r2SCAN-D4/SMD//B3LYP-D4 run on Si(OSiH3)3-OH + 2 HF reaction (aqueous, Si-O cleavage, SiO2 cluster model), 3 further explicit waters, etchant at 1 mol/L, its parts already together, associative path (remark: this method missed its lab check; the change with temperature is unreliable) finished: log10 of the Eyring rate per bond in s⁻¹ (80 °C, 1 mol/L of preassociated etchant) = 2.1
ωB97M-V/C-PCM//B3LYP-D4 run on the aqueous cleavage of the Si-O bond of Si(OH)F2-OSiH3 (a cluster model of SiO2) by F⁻, no further explicit waters, etchant at 1 mol/L, associative path (remark: this method missed its lab check; the change with temperature is unreliable; with so few waters the separated reactants lie too high, so the etchant seems too reactive) finished: log10 of the Eyring rate per bond in s⁻¹ (80 °C, 1 mol/L of etchant) = -1.2